Pd7 Sb1 in Fm-3m / DFT-r2SCAN / electrical resistivity at 300 K: 44.5 micro-ohm cm
As3 Sn1 in Pmm2 / DFT-PBEsol / formation energy: 0.00 eV atom⁻¹
C1 In2 Ti6 in P4/mmm / MACE-MPA-0 (machine-learned potential) (remark: without LO-TO splitting) / highest optical phonon frequency at Γ: 393 1/cm
Mg2Au3Sb in P-3m1 / optPBE-vdW / computed E_gap: 0.00 eV